{"compound": "Ba6RhAg2Au", "space_group": "P21/c", "method": "r2SCAN meta-GGA", "mean Bader basin volume (Ba) [Å³]": 36.9, "mean Bader basin volume (Rh) [Å³]": 41.0, "mean Bader basin volume (Ag) [Å³]": 52.1, "mean Bader basin volume (Au) [Å³]": 45.6}
{"compound": "SrLaPd2", "space_group": "P21/m", "method": "r2SCAN meta-GGA", "formation energy [eV per atom]": -0.75}